{"compound": "Rh5Al2As(001) slab", "space_group": "Pbam", "method": "r2SCAN", "surface formation energy [J m⁻²]": 2.00}
{"compound": "double perovskite Ca2ScSbO6(001) slab", "method": "r2SCAN", "surface formation energy [J m⁻²]": 1.39}
{"compound": "yttrium ruthenate (Y2Ru2O7)", "space_group": "Fd-3m", "system": "(211) face", "method": "r2SCAN", "remark": "may be polar", "surface formation energy [J m⁻²]": 1.77}
{"compound": "Nd2NiRu(20-1) slab", "space_group": "P21/m", "system": "spin-unpolarized", "method": "r2SCAN", "surface formation energy [J m⁻²]": 0.97}